Computed values

At the r²SCAN+rVV10 level, Cr4SnTe8 (space group R-3m, rhombohedral) shows an abs(m_spin) on Te (SOC) of 0.17 μB and a total ms (with SOC) of 11.27 μB per formula unit.
According to r²SCAN+U, FeTaO4 (space group Pna21) has an abs(m_spin) on Fe (SOC) of 3.92 μB.
At the DFT (r2SCAN) level, EuPb4Pd2Yb (space group Amm2, orthorhombic) shows an abs(m_spin) on Eu (SOC) of 6.81 μB.
According to r²SCAN+U+rVV10, Cl2MnO2Pb2 (space group C2/m, monoclinic) has an abs(m_spin) on Mn (SOC) of 4.04 μB.
At the DFT (r2SCAN) level, MoPt2Zn (space group P4/mmm, tetragonal) shows an abs(m_spin) on Mo (SOC) of 0.49 μB.
According to DFT (r2SCAN), CrHf6Sb2 (space group P-62m, hexagonal) has an abs(m_spin) on Cr (SOC) of 2.31 μB and a total ms (with SOC) of 2.58 μB per formula unit.
According to r²SCAN+rVV10, AgBi2F12 (space group P-1, triclinic) has an abs(m_spin) on Ag (SOC) of 0.59 μB.
According to r²SCAN+rVV10, Fr2MnPo2 (space group Ibam, orthorhombic) has an abs(m_spin) on Mn (SOC) of 4.39 μB.
At the DFT (r2SCAN) level, PPu (space group Fm-3m, cubic) shows an abs(m_spin) on Pu (SOC) of 4.46 μB, an abs(m_spin) on P (SOC) of 0.16 μB and a total ms (with SOC) of 4.79 μB per formula unit.
According to DFT (r2SCAN), AuCa3Ni8 (space group R3m, rhombohedral) has an abs(m_spin) on Ni (SOC) of 0.41 μB and a total ms (with SOC) of 2.76 μB per formula unit.
At the r²SCAN+rVV10 level, AgBr6KNp (space group P-31c, trigonal) shows an abs(m_spin) on Np (SOC) of 2.83 μB and a total ms (with SOC) of 2.88 μB per formula unit.
According to DFT (r2SCAN), MnPd6Sb2 (space group C2/m, monoclinic) has an abs(m_spin) on Mn (SOC) of 4.16 μB.
According to r²SCAN+rVV10, Rb3Ce2ThTe6 (space group C2/m) has an abs(m_spin) on Ce (SOC) of 1.18 μB.
According to DFT (r2SCAN), Ta3CrB8 (space group P6/mmm) has an abs(m_spin) on Cr (SOC) of 2.40 μB.
According to DFT (r2SCAN), Ir2MnPt (space group P4/mmm, tetragonal) has an abs(m_spin) on Mn (SOC) of 3.68 μB.
According to r²SCAN+rVV10, S5Tl2U2 (space group Cmce, orthorhombic) has an abs(m_spin) on U (SOC) of 1.71 μB.
At the DFT (r2SCAN) level, Ga4MnPt3Sr2 (space group P-4m2, tetragonal) shows an abs(m_spin) on Mn (SOC) of 3.87 μB.
According to DFT (r2SCAN), AmPd2Au3 (space group P6/mmm) has an abs(m_spin) on Am (SOC) of 6.21 μB.
At the DFT (r2SCAN) level, EuReO4 (space group Cmcm) shows an abs(m_spin) on Eu (SOC) of 6.30 μB.
At the DFT (r2SCAN) level, IrO6TeTl (space group Imma, orthorhombic) shows an abs(m_spin) on Ir (SOC) of 0.59 μB.
According to r²SCAN+U+rVV10, Cl8Mn2PbSr (space group I-4m2, tetragonal) has an abs(m_spin) on Mn (SOC) of 4.32 μB.
According to r²SCAN+rVV10, Li4Te8UY3 (space group R-3m, rhombohedral) has an abs(m_spin) on U (SOC) of 2.57 μB.
At the DFT (r2SCAN) level, Ba3Sc2PuO9 (space group P-3m1) shows an abs(m_spin) on Pu (SOC) of 1.77 μB and a total ms (with SOC) of 1.75 μB per formula unit.
At the DFT (r2SCAN) level, Ag4Ce3Sn4 (space group Immm, orthorhombic) shows an abs(m_spin) on Ce (SOC) of 1.03 μB.